First-principles data

Ca2B5O9Cl·H2O (#9) was studied in DFT (r2SCAN), where its hole effective mass at 8° from [10−1] equals 4.9 m₀, its hole effective mass along the b axis equals 20 m₀ and its hole mass 21° off the a-axis equals 27 m₀.
Within DFT (r2SCAN), Cu3Zn13 (#38) is found to have an absorptive part of the interband relative permittivity at 0.5 eV of 44, an absorptive part of the interband relative permittivity at 0.75 eV of 14, an absorptive part of the interband relative permittivity at 1 eV of 6.7, an absorptive part of the interband relative permittivity at 1.25 eV of 6.0, an absorptive part of the interband relative permittivity at 1.5 eV of 13 and an absorptive part of the interband relative permittivity at 2 eV of 37.
Within DFT (r2SCAN), V4CH3 (R-3m) is found to have a calculated band gap of 0.00 eV.
Within DFT (r2SCAN), CaAgIn (Pnma) is found to have a mean atomic volume of 24.6 Å³ per atom.
LiCu2AsS4 (#121) was studied in DFT (r2SCAN), where its energy separation ΔE to the next valence band equals 0.00 eV.
YPtB4 (#139) was studied in DFT (r2SCAN), where its volume-normalised absorption cross-section of a small spherical particle in water over 400–700 nm equals 16 μm²/μm³ and its volume-normalised absorption cross-section of a small spherical particle in water over 700–1350 nm equals 6.2 μm²/μm³.
UMn4Al8 (#139) was studied in DFT (r2SCAN), where its C11 equals 247 GPa, its C12 equals 26.4 GPa, its C13 equals 36.3 GPa, its C33 equals 215 GPa, its C44 equals 78.1 GPa and its C66 equals 56.4 GPa.
Within DFT (r2SCAN), NbAuZn2 (P4/mmm) is found to have a magnitude of e²qQ/h at the Zn site of 6.09 MHz and a highest Zn NQR frequency of 1.83 MHz.
Within DFT (r2SCAN), SrCaRh2N2 (#115) is found to have a spectral reflectance R(λ) at 450 nm of 45 %, a spectral reflectance R(λ) at 550 nm of 40 %, a spectral reflectance R(λ) at 633 nm of 49 % and a spectral reflectance R(λ) at 650 nm of 50 %.
Within DFT (r2SCAN), SrPt2GaGe (P4/nmm) is found to have a spectral reflectance R(λ) at 450 nm of 49 %, a spectral reflectance R(λ) at 550 nm of 67 %, a spectral reflectance R(λ) at 633 nm of 68 % and a spectral reflectance R(λ) at 650 nm of 69 %.
Within DFT (r2SCAN), La6CoPd3 (P21/c) is found to have a magnetization M of 0.00 Bohr magnetons per atom.
Within DFT (r2SCAN), Tm (R-3m) is found to have an absorptive part of the interband relative permittivity at 3 eV of 13 and an absorptive part of the interband relative permittivity at 5 eV of 3.4.